Computed values

## Ti4NbC3N2 (space group No. 166), neutral Nb vacancy, 40 atoms per supercell
r2SCAN results
DOS within ~0.4 eV of E_F: 0.238 states/eV per atom